* the reaction Ru(chd)* → Ru* + chd* on Ru(0001), chd: 1,3-cyclohexadiene: r2SCAN+rVV10//rev-vdW-DF2 (remark: the same calculation in rev-vdW-DF2 missed its lab check) activation energy from the adsorbed reactant 0.47 eV